First-principles data

r²SCAN+rVV10 predicts that initially clean Pt(111) after adsorption of 15.0 H atoms per nm² (lateral cell area of 0.80 nm²) (remark: a rebuilt layer, which a real surface needn't reach; from a provisional projection; r2SCAN+rVV10's magnetism here may be an artefact) has a mean H-Pt ICOHP (added H bonded to 1 Pt) of -3.88 eV and a mean H-Pt bond order ICOBI (added H bonded to 1 Pt) of 0.65.